Simulation summary

According to GGA-PBEsol, Cu2Al (Cmcm) has an electron-phonon coupling constant λ of 0.258 and an electrons' mean free path at 300 K of 18.57 nm.

At the GGA-PBEsol level, rock-salt TaC (Fm-3m) shows an electron-phonon coupling constant λ of 0.768 and an electrons' mean free path at 300 K of 4.706 nm. In experiments on it, the electron–phonon coupling constant is 0.62.

At the r²SCAN level, TaTiW (Imma) shows an electron-phonon coupling constant λ of 0.519 and an electrons' mean free path at 300 K of 2.688 nm.

According to GGA-PBEsol, Nb3In (Cmcm) has an electron-phonon coupling constant λ of 0.437 and an electrons' mean free path at 300 K of 3.801 nm.